With harmonic transition-state theory on optB88-vdW//rev-vdW-DF2, we obtain for the elementary step CHNH2* + * → NH2* + CH* on W(110) (remark: the same calculation in rev-vdW-DF2 missed its lab check on barriers) a log10 of the forward rate constant in s⁻¹ (200 °C) of 9.2, a log10 of the forward rate constant in s⁻¹ (300 °C) of 9.9, a log10 of the forward rate constant in s⁻¹ (400 °C) of 10.5 and a log10 of the backward rate constant in s⁻¹ (300 °C, per site at unit coverages) of -4.5. With harmonic transition-state theory on rev-vdW-DF2, we obtain for the reaction SiCl2* → SiCl* + Cl* on Si-terminated TiSi(210) (axes b < c < a) (remark: this method missed its lab check on barriers) a log10 of the forward rate constant in s⁻¹ (200 °C) of 11.4, a log10 of the forward rate constant in s⁻¹ (300 °C) of 11.7, a log10 of the forward rate constant in s⁻¹ (400 °C) of 11.8, a log10 of the backward rate constant in s⁻¹ (300 °C, per site at unit coverages) of 11.4 and a log10 of the reaction probability per collision from the gas (300 °C) of 0.0. Calculations on the elementary step Al(CH3)2Cl* + Ti(CH3)Cl3* → Al(CH3)2Cl2* + Ti(CH3)Cl2* on the Al-terminated (110) surface of γ-TiAl with harmonic transition-state theory on r2SCAN+rVV10//rev-vdW-DF2 (remark: the same calculation in rev-vdW-DF2 missed its lab check on barriers; the saddle is only one stage's, and another may be higher; DFT didn't follow the whole path; the slab's lower magnetic state isn't used) yield a log10 of the forward rate constant in s⁻¹ (200 °C, per site at unit coverages) of 2.6, a log10 of the forward rate constant in s⁻¹ (300 °C, per site at unit coverages) of 4.6 and a log10 of the forward rate constant in s⁻¹ (400 °C, per site at unit coverages) of 6.0. With harmonic transition-state theory on optB88-vdW//rev-vdW-DF2, we obtain for CH3N(CH3)CH2CHN(CH3)CH3(a) → CH3N(CH3)CH2CHN(CH2)CH3(a) + H(a) on CoAl(110)-Al/Co (remark: the same calculation in rev-vdW-DF2 missed its lab check on barriers) a log10 of the forward rate constant in s⁻¹ (200 °C) of 9.0, a log10 of the forward rate constant in s⁻¹ (300 °C) of 9.7, a log10 of the forward rate constant in s⁻¹ (400 °C) of 10.3 and a log10 of the backward rate constant in s⁻¹ (300 °C, per site at unit coverages) of 4.5. With harmonic transition-state theory on optB88-vdW//rev-vdW-DF2, we obtain for the reaction IrO(acac)* → IrO* + acac* on Ir(111) (acac: acetylacetonate) (remark: the same calculation in rev-vdW-DF2 missed its lab check on barriers; DFT didn't follow the whole path; the saddle is mainly another motion than the bond's breaking) a log10 of the forward rate constant in s⁻¹ (200 °C) of 7.0, a log10 of the forward rate constant in s⁻¹ (300 °C) of 8.0, a log10 of the forward rate constant in s⁻¹ (400 °C) of 8.7 and a log10 of the backward rate constant in s⁻¹ (300 °C, per site at unit coverages) of 4.9. Calculations on the reaction Al(CH3CH(CH2)CH3)(Me-amd)* → Al(Me-amd)* + CH3CH(CH2)CH3* on Al-terminated θ-CuAl2(001) (Me-amd: N,N'-dimethylacetamidinate) with harmonic transition-state theory on r2SCAN+rVV10//rev-vdW-DF2 (remark: the same calculation in rev-vdW-DF2 missed its lab check on barriers) yield a log10 of the forward rate constant in s⁻¹ (200 °C) of 3.6, a log10 of the forward rate constant in s⁻¹ (300 °C) of 5.1, a log10 of the forward rate constant in s⁻¹ (400 °C) of 6.2 and a log10 of the backward rate constant in s⁻¹ (300 °C, per site at unit coverages) of 10.1. Calculations on dissociation of adsorbed Rh(cyclo[CH2CHCHCHCHCH]) into Rh* and cyclo[CH2CHCHCHCHCH]* on Rh(111) with harmonic transition-state theory on optB88-vdW//rev-vdW-DF2 (remark: the same calculation in rev-vdW-DF2 missed its lab check on barriers; DFT didn't follow the whole path) yield a log10 of the forward rate constant in s⁻¹ (200 °C) of 4.4, a log10 of the forward rate constant in s⁻¹ (300 °C) of 5.9, a log10 of the forward rate constant in s⁻¹ (400 °C) of 6.9 and a log10 of the backward rate constant in s⁻¹ (300 °C, per site at unit coverages) of 5.8. With harmonic transition-state theory on rev-vdW-DF2, we obtain for the reaction Sc(Cp)* → Sc(cyclo[CCHCHCHCH])* + H* on Sc/Si-terminated ScSi(010) (axes c < a < b) (remark: this method missed its lab check on barriers; the program warned about an electronic state) a log10 of the forward rate constant in s⁻¹ (200 °C) of 5.8, a log10 of the forward rate constant in s⁻¹ (300 °C) of 7.0, a log10 of the forward rate constant in s⁻¹ (400 °C) of 7.9 and a log10 of the backward rate constant in s⁻¹ (300 °C, per site at unit coverages) of 5.0.